Lu2Rh3Ge in Cmcm
functional: DFT-r2SCAN
E_f: -0.93 eV atom⁻¹

hexagonal SrRu3Rh3As4 in P-6m2
functional: DFT-PBE
theoretical density: 9.39 g/cm3
signed distance to the hull of all other phases (positive above): 68 meV per atom
cohesion energy: 5.07 eV atom⁻¹
density of states at the Fermi level: 0.50 per eV per atom

triclinic CsTlSn2Se6 in P1
functional: HSEsol
calculated direct gap Eg^dir: 1.97 eV
theoretical density: 5.42 g/cm3
signed distance to the hull of all other phases (positive above): -3 meV per atom

monoclinic NaCrTiO4 in P2_1/m
functional: r²SCAN+rVV10
G-modulus: 48 GPa
Young's modulus of elasticity: 122 GPa

tetragonal TiNi6Sb in P4/mmm
functional: DFT-r2SCAN
calculated Eg: 0.00 eV

monoclinic AuI2Cl in P2_1/m
functional: DFT-HSE06
calculated Eg: 1.54 eV

Sr2CuMnO5 in P42/mmc
functional: DFT-r2SCAN
volume: 12.2 Å3/atom

TlC8F in P3, no spin
functional: r²SCAN+rVV10
theoretical density: 4.47 g/cm3
cohesion energy: 6.84 eV atom⁻¹

Ag2OsBr6 in R-3
functional: DFT-r2SCAN
maximum local moment m_max: 1.16 μ_B
saturation magnetic polarisation Js: 0.00 T

monoclinic Na2HgS2 in C2/m
functional: r²SCAN+rVV10
theoretical density: 4.29 g/cm3
signed distance to the hull of all other phases (positive above): 23 meV per atom
cohesion energy: 2.73 eV atom⁻¹

alpha-magnesium sulfate
functional: evGW0
calculated Eg: 10.12 eV

monoclinic Li9Zr2N6 in C2
functional: DFT-r2SCAN
maximum local moment m_max: 0.25 μ_B
saturation magnetic polarisation Js: 0.06 T
Fermi-level spin polarization magnitude: 94 %
energy advantage of parallel spin alignment over the best alternative arrangement: 6 meV per magnetic atom

SnClF in Pnma
functional: DFT-r2SCAN
calculated direct gap Eg^dir: 3.85 eV

orthorhombic Sr2MgSb2 in Cmc2_1
functional: DFT-PBE
volume: 34.6 Å3/atom

Sr2BN2Cl in R-3m
functional: G0W0 with the Bethe-Salpeter equation (from r²SCAN)
remark: estimated for the indirect exciton, with the direct one at 4.10 eV
calculated optical energy gap from BSE on top of G0W0: 3.62 eV

orthorhombic HSi3O5F in Ama2
functional: DFT-r2SCAN
calculated Eg: 7.10 eV

trigonal Mn5Cl8 in P-3m1
functional: r²SCAN+U+rVV10
magnetic moment per atom: 0.38 Bohr magnetons per atom

tetragonal silver tetrafluoroaurate in I4/mcm, start: HSE06
functional: GW (G0W0@HSE06)
calculated Eg: 3.91 eV

orthorhombic UCrB4 in Pbam
functional: DFT-r2SCAN
volume: 9.8 Å3/atom

monoclinic Zr2NiP in P2_1/m
functional: DFT-HSE06
calculated Eg: 0.00 eV

hexagonal ZrTaAlB6 in P-6m2
functional: DFT-r2SCAN
theoretical density: 7.26 g/cm3
cohesion energy: 6.61 eV atom⁻¹
density of states at the Fermi level: 0.142 per eV per atom

triclinic CoTiO2(OH)3 in P1
functional: r²SCAN+rVV10
E_f: -1.79 eV atom⁻¹

rhombohedral YZrI6 in R32
functional: r²SCAN+rVV10
theoretical density: 4.85 g/cm3
signed distance to the hull of all other phases (positive above): 15 meV per atom
cohesion energy: 3.73 eV atom⁻¹

LiBePO4 in Pc
functional: DFT-r2SCAN
calculated direct gap Eg^dir: 7.38 eV